Simulation summary

PdCa3Ba (100) (space group No. 107), 11.4 Å thick film; rVV10 (remark: doubtful: it includes the strain energy of another functional's geometry); E_surf: 0.54 J/m2
FeTa3S6 (space group No. 182), manganese on the iron site (Mn_{Fe}), 1 in every 4 substituted; optPBE-vdW (remark: doubtful: it includes the strain energy of another functional's geometry); substitution energy E_sub: -0.71 eV
Hg7STe6 (space group No. 119); AM05; computed occupied-unoccupied gap: 0.000 eV
Y2SrF8 (space group No. 123), neutral fluorine self-interstitial (F_{i}), 33-atom host supercell, chemical potentials taken from the elemental phases; r2SCAN (remark: doubtful); E_f: 0.58 eV
Co2Sc7Se2 (space group No. 44), bismuth on the scandium site (Bi_{Sc}) (next to 3 Se), 1 in every 21 substituted; PET-OMat-S (machine-learned potential); substitution energy E_sub: 0.70 eV
InGa3P2Sb2 (space group P-4m2), neutral In-on-Ga antisite (next to 4 Sb), 32-atom cell; LDA; computed occupied-unoccupied gap: 0.000 eV
ZnAg4 (001) (space group No. 12), 9.0 Å thick film; HSEsol (remark: doubtful); electronic DOS in a window of about ±0.2 eV centered on the Fermi energy: 0.258 states/eV per atom
Pd2CuPt3Rh3Ti3 (space group No. 2); r2SCAN; polycrystalline shear wave velocity: 2.966 km/s; Debye characteristic temperature from elastic data: 405.9 K
RhRu5 (10-10) (space group No. 155), 8.1 Å thick film; PBEsol; E_surf: 3.74 J/m2
MoTiW2S8 (space group No. 25), arsenic on the sulfur site (As_{S}) (next to 2 Mo and 1 W), 1 in every 32 substituted; HSE06+D3(BJ) (remark: doubtful: it includes the strain energy of another functional's geometry); substitution energy E_sub: 2.33 eV
Au2SiTe4, slab model of the (101) surface, film thickness ~10 Å, plane indexed on the ordered lattice; PBEsol; electronic DOS in a window of about ±0.2 eV centered on the Fermi energy: 0.627 states/eV per atom
La6Ru2Zn (space group C2/m); optB88-vdW; electronic DOS in a window of about ±0.2 eV centered on the Fermi energy: 1.031 states/eV per atom
HgRb2O2 (110) (space group No. 139), 5.8 Å thick film; LDA (remark: doubtful: it includes the strain energy of another functional's geometry); E_surf: 0.25 J/m2
CdPb4S5 (001) (space group No. 87), 5.9 Å thick film; HSE06; average distance from each atom to its closest neighbor: 2.663 Å; height difference between the highest and lowest nuclei in the film: 3.422 Å; shortest interatomic distance: 2.590 Å
ordered SrSe0.75Te0.25 (space group No. 139); HSE06; calculated density: 4.554 g/cm3; average distance from each atom to its closest neighbor: 3.148 Å; unit cell dimension a: 6.394 Å; lattice parameter c: 12.75 Å; mean nearest-neighbour (NN) distance of strontium for a coordination number of 6: 3.195 Å
ordered In0.5Ga0.5S (100) (space group No. 11), 12.7 Å thick film; r2SCAN; ionization potential: 5.30 eV
GaSb (11-20) (space group No. 166), 8.7 Å thick film; HSE12s; computed direct gap Eg,dir: 1.147 eV [lab value: bulk GaSb (sphalerite, F-43m): band gap = 0.68 eV (298 K)]
Sc4CBi2 (space group I4/mmm); HSE06; computed energy gap: 0.00 eV
Zr6B2CS3 (space group C2/m), (100) surface, 7.5 Å film; PBEsol; vacuum work function: 3.70 eV
bcc Ta; AM05; electronic DOS in a window of about ±0.4 eV centered on the Fermi energy: 1.310 states/eV per atom
CoAsO4 (space group Pnc2); HSE06; computed max. energy gap near EF: 3.300 eV; computed occupied-unoccupied gap: 3.300 eV
Ga2Cu2ScMg (11-20) (space group No. 164), 10.6 Å thick film; HISS+SOC; vacuum work function: 4.22 eV
Cu2NiPd (11-20) (space group No. 166), 6.5 Å thick film; HSE06; computed energy gap: 0.00 eV
SrSiV2O8 (10-10) (space group No. 147), 4.6 Å thick film; HISS; electron affinity (EA): 4.54 eV